- Hf2ZrC2 (R-3m, #166): LDA atomic volume 14.5 Å^3/atom